DFT results

Q: What does HSEsol give for IrAlO4 [Cmmm]?
A: The density of electronic states g(E) within roughly 0.2 eV on either side of the Fermi level is 0.272 states/eV per atom.

Q: What does HLE16 give for AgSnSb [F-43m] (remark: doubtful: the gap is so narrow that the bands may be crossed or inverted)?
A: The computed bandgap is 0.11 eV.

Q: What does r2SCAN meta-GGA give for KAgZrF6 [P312] (remark: doubtful: two programs disagree under PBEsol)?
A: The length of lattice vector c is 5.213 angstrom.

Task: estimate the r2SCAN+D3(BJ) result for ordered In1.5Al0.5S3 [Cm] (applied [100]–[010] shear of +1.2%) (remark: doubtful: the cells may differ in a second way, such as a distortion that only some of them made, so their differences needn't come from the stated change).
Answer: ⟨dNN⟩ 2.426 angstrom, shortest In nearest-neighbour distance 2.482 angstrom and longest In–X distance (X = first-shell neighbor) 2.924 angstrom

Q: What does r2SCAN meta-GGA give for cubic diamond (carbon) (uniaxial [111] strain of -2.4%)?
A: The strain energy is 13.11 meV atom⁻¹ and the uniaxial stress (tension positive) is -31.71 GPa.

Task: estimate the MACE-MPA-0 (machine-learned potential) result for ZrTiCSe [P-6m2].
Answer: polycrystalline shear modulus in the Voigt-Reuss-Hill approximation 90.34 GPa, modulus of elasticity (Hill average) 225.6 GPa, elastic stiffness constant C11 267.3 GPa, elastic stiffness constant C12 88.63 GPa, elastic stiffness constant C13 94.42 GPa and elastic stiffness constant C33 255.3 GPa

Q: What does DFT (PBEsol) give for Ru2NiAl3 [Cmmm] (remark: without LO-TO splitting)?
A: The highest optical phonon frequency at Γ is 403 1/cm.

Task: estimate the AM05 result for ordered Pb2Si0.5Ge2.5 [Cm] (remark: doubtful: it includes the strain energy of another functional's geometry).
Answer: formation energy 0.25 eV per atom

Task: estimate the r2SCAN meta-GGA result for Ba2Au3Ge [Pmm2].
Answer: mean atomic volume 28.2 A^3/atom

Task: estimate the v2-sregTM result for GeSn6C [P3m1].
Answer: density of electronic states g(E) within roughly 0.2 eV on either side of the Fermi level 0.331 states/eV per atom

Q: What does r2SCAN meta-GGA give for LaCu2Au [P4/mmm]?
A: The density of electronic states g(E) within roughly 0.2 eV on either side of the Fermi level is 0.542 states/eV per atom and the avg. Fermi velocity vF is 5.356 10⁵ m/s.

Q: What does r2SCAN+SOC give for NiAs-type IrSn (at 3 GPa)?
A: The density of electronic states g(E) within roughly 0.2 eV on either side of the Fermi level is 0.420 states/eV per atom and the avg. Fermi velocity vF is 7.085 10⁵ m/s.

Q: What does BLYP give for ScAsS3 [R3c]?
A: The effective mass of electrons is 1.26 m0.

Task: estimate the r2SCAN meta-GGA result for PbMg3TeSSe2 [Cm].
Answer: computed minimum vertical band gap 2.607 eV

Task: estimate the DFT (PBEsol) result for Pd2InHf [P4/mmm] (on the lattice of Pd2InAl) (remark: without LO-TO splitting).
Answer: highest optical phonon frequency at Γ 190 1/cm

Task: estimate the DFT (PBEsol) result for Ta3W5 [I-4m2].
Answer: formation energy -0.09 eV per atom

Q: What does DFT (PBEsol) give for InGaAsBi [P3m1]?
A: The bulk elastic modulus is 48 GPa.

Q: What does r2SCAN meta-GGA give for Pd5Ge2Si3 [P4/mmm]?
A: The computed bandgap is 0.00 eV.

Task: estimate the r2SCAN meta-GGA result for aluminium thiophosphate [I-4].
Answer: formation energy -0.71 eV per atom

Q: What does DFT (PBEsol) give for Sc2GaP [Cmcm] (+0.5% (001) biaxial strain)?
A: The wavenumber of the lowest-lying optical phonon at the Brillouin zone centre (negative if imaginary) is 78.56 1/cm.

Q: What does DFT (PBEsol) give for CoCu8 [I4/mmm]?
A: The density of electronic states g(E) within roughly 0.2 eV on either side of the Fermi level is 0.712 states/eV per atom, the spin polarization near the Fermi level is -55.00 %, the polycrystalline shear modulus in the Voigt-Reuss-Hill approximation is 61.33 GPa, the modulus of elasticity (Hill average) is 164.5 GPa, the elastic stiffness constant C11 is 280.7 GPa and the elastic stiffness constant C12 is 84.65 GPa.

Q: What does MVS give for Sr3PbS4 [Pm-3m]?
A: The effective mass of electrons is 0.20 m0.

Q: What does HSE06 hybrid DFT give for CoPdAu2In [P3m1] (remark: not the ground state)?
A: The magnetic moment per atom is 0.43 μB/atom.

Q: What does HSE06 hybrid DFT give for Y3Rh2Ag [P4/mmm] (at the lattice parameters of Sc3Rh2Ag)?
A: The computed bandgap is 0.00 eV.

Q: What does PET-OMAD-S (machine-learned potential) give for CdGaSbSe [R3m]?
A: The polycrystalline shear modulus in the Voigt-Reuss-Hill approximation is 20.99 GPa, the modulus of elasticity (Hill average) is 55.03 GPa, the elastic stiffness constant C11 is 81.87 GPa, the elastic stiffness constant C12 is 33.99 GPa, the elastic stiffness constant C13 is 28.50 GPa and the elastic stiffness constant C33 is 90.19 GPa.

Q: What does r2SCAN+D3(BJ)-ATM give for La2Pd2PBiO2 [P4mm] (at 5 GPa)?
A: The mean atomic volume is 18.5 A^3/atom.

Q: What does r2SCAN+D3(BJ) give for Hf2TaSe4Te2 [P3m1] (remark: without LO-TO splitting)?
A: The highest optical phonon frequency at Γ is 233 1/cm.

Task: estimate the PET-OMAD-S (machine-learned potential) result for zinc-blende cobalt mononitride (uniaxial [110] strain of -3%).
Answer: strain energy 2.831 meV atom⁻¹ and uniaxial stress (tension positive) -3.615 GPa

Q: What does WC give for Cu2CdSiS4 [Pmn2_1] (uniaxial [010] strain of +0.75%)?
A: The computed bandgap is 1.24 eV.
In the lab, unstrained Cu2CdSiS4 (wurtz-stannite, Pmn21) shows a band gap of 2.45 eV (300 K, indirect).

Q: What does EAM (force field) give for Ta4Mo [R-3m] (remark: without LO-TO splitting)?
A: The highest optical phonon frequency at Γ is 186 1/cm.

Task: estimate the DFT (PBEsol) result for LaLiSTe [R-3m].
Answer: wavenumber of the lowest-lying optical phonon at the Brillouin zone centre (negative if imaginary) 51.49 1/cm, mean high-frequency relative permittivity 6.835, n∞ (orientational average) 2.614 and Δn (ne − no) -0.044

Task: estimate the DFT (PBEsol) result for ZrAuAl [P6_3/mmc] (uniaxial [11-20] strain of +1.5%).
Answer: wavenumber of the lowest-lying optical phonon at the Brillouin zone centre (negative if imaginary) -30.55 1/cm